Simulation summary

## trigonal ScGaN₂ (P3m1, trigonal), -1.5% uniaxial strain along [1-100]
r2SCAN meta-GGA results
theoretical lowest direct bandgap: 2.675 eV

## PtNiCu2 (I4/mmm)
DFT (PBEsol) results
cell volume per atom: 12.1 Å³ per atom

## rhombohedral Ti₂Ag₂C (R3̄m, rhombohedral)
MACE-MPA-0 (machine-learned potential) results
remark: without LO-TO splitting
ω_max(Γ): 517 cm⁻¹

## tetragonal Al₂BP₂As (I4̄m2, tetragonal), +1% uniaxial strain along [100]
DFT (PBEsol) results
cell volume per atom: 18.1 Å³ per atom

## rhombohedral ScY₂P (R3̄m, rhombohedral)
optB88-vdW results
heat of formation: -0.66 eV atom⁻¹

## NaKPdC2 (P3m1)
HSE06 hybrid DFT results
cell volume per atom: 21.7 Å³ per atom

## hexagonal PdRuGe (P6₃/mmc, hexagonal)
r2SCAN+D3(BJ)-ATM results
theoretical band gap: 0.00 eV

## orthorhombic Cs₂TlPO₄ (Imm2, orthorhombic)
r2SCAN meta-GGA results
remark: doubtful
directionally averaged hole effective mass (harmonic mean): 3.006 m₀